| crystal | symmetry | system | theory | work function [eV] |
|---|---|---|---|---|
| (001) BaMgInAl2 surface | No. 44 | terminated by Ba over Al | r2SCAN meta-GGA | 2.02 |
| antiperovskite Yb3SnO | Pm-3m | (110) surface, ending in half a plane of Yb over YbSnO | r2SCAN meta-GGA | 3.20 |
| koutekite (Cu5As2) | - | (010) surface, terminated by Cu over Cu and As | r2SCAN meta-GGA | 4.60 |
| (100) La6Mg5Ga surface | No. 65 | terminated by La6Mg5Ga over La6Mg5Ga | r2SCAN meta-GGA | 3.24 |
| (103) Ca2Co6P5 surface | No. 139 | terminated by half a layer of P over P and Co | r2SCAN meta-GGA | 4.47 |
| Mg2Ir5AlB2 | P4/mbm | (210) surface, ending in Mg over 2 Ir (out of Ir3Al) and Mg | r2SCAN meta-GGA | 4.61 |
| CaPd5P2 | Immm | (001) surface, ending in 2 Pd over 2 P | r2SCAN meta-GGA | 4.66 |
| Dy2RuB6 | Pbam | (010) surface, ending in B over B, B, DyB, Dy and Ru | r2SCAN meta-GGA | 4.62 |